Simulation summary

| compound | system | method | maximum retarding force on the recoiling SiF3 fragment [eV/Å] | vertical displacement of SiF3 at maximum force [Å] | SiF3 exit angle relative to the normal as it clears the surface [°] | lateral KE of the ejected SiF3 as it comes clear [eV] | ro-vibrational KE of SiF3 upon detachment from the surface [eV] | instantaneous kinetic energy of the substrate atoms as the SiF3 breaks clear [eV] |
|---|---|---|---|---|---|---|---|---|
| F/Si(100) at a coverage of 13.5 nm⁻² (substrate initially bare with p(2×2) buckled dimers) | recoil ejection of SiF3 from the surface, one run with SiF3 recoiling as a unit at an initial 4.865 eV along the outward normal, bound to the surface by 1 Si–Si bond, its Si starting 1.24 Å below the uppermost atom, 1.18 nm² supercell at 0 K | r²SCAN molecular dynamics | 2.34 | 0.76 | 41 | 0.18 | 0.16 | 1.06 |